cubic Y$_{2}$O$_{3}$, nearest-neighbor V$_{O}$–V$_{Y}$ pair, charge -2, spin 1/2, on the Y site with 6 O at a mean 2.28 Å, about C1 symmetry, nucleus: Y with 5 O at 2.22 to 2.30 Å, 4.2 Å from the atom with the most spin by DFT-HSE06 (remark: hardly checked against measurements for such a metal; the orbital term is left out, and may be large; the isotropic part lacks core polarization) -> yttrium-89 principal hyperfine coupling closest to zero -78.1 MHz, yttrium-89 principal hyperfine coupling of intermediate magnitude -79.4 MHz, ⁸⁹Y HFC principal value (largest in magnitude) -99.4 MHz